{"formula": "unsupported 8-cation-layer HfO₂ (112) slab cleaved from the tetragonal P42/nmc phase", "case": "Miller indices referred to a 3.6 × 3.6 × 5.2 Å cell, NH substituted for O, 1 per 36 Å² surface cell on each side", "xc": "PBEsol on r²SCAN+rVV10 geometries", "remark": "not checked against measurements; it may have no barrier to the lower form; sensitive to the arrangement of H; only metastable", "absolute electrostatic potential energy difference between the vacuum regions on either side of the slab [eV]": 0.00}
{"formula": "unsupported 6-cation-layer Hf₀.₅Zr₀.₅O₂ (100) slab cleaved from the antipolar Pbca phase", "case": "indexed with a = 10.0 Å, b = 5.2 Å, c = 5.1 Å, Hf and Zr on alternating planes, each surface with 1 NH in place of O per 27 Å²", "xc": "LDA on r²SCAN+rVV10 geometries", "remark": "not checked against measurements; sensitive to the arrangement of H", "absolute electrostatic potential energy difference between the vacuum regions on either side of the slab [eV]": 0.00}
{"formula": "unsupported 8-cation-layer ZrO₂ (100) slab cleaved from the tetragonal P42/nmc phase", "case": "indexed with a = 3.6 Å, b = 3.6 Å, c = 5.2 Å, coverage of 3 HCl per 37 Å² on each surface", "xc": "r²SCAN+rVV10", "remark": "not checked against measurements; some molecules are loosely bound and turn easily; sensitive to the arrangement of H", "absolute electrostatic potential energy difference between the vacuum regions on either side of the slab [eV]": 0.00}
{"formula": "5-cation-layer CeO₂(111) slab (fluorite, Fm-3m) in vacuum", "case": "after adsorption of 7 H₂O per 51 Å² on each of the two surfaces", "xc": "r²SCAN+rVV10", "remark": "not checked against measurements; some molecules are loosely bound and turn easily; sensitive to the arrangement of H", "absolute electrostatic potential energy difference between the vacuum regions on either side of the slab [eV]": 0.00, "ionisation energy minus that of the adsorbate-free film (taken from the bulk valence band edge, mean of both sides) [eV]": -0.68}